Simulation summary

Within QSGW, Al2ScLaO6 (space group P-3m1) is found to have a calculated min. direct gap of 6.933 eV and a median ħω of optical transitions of 12.90 eV.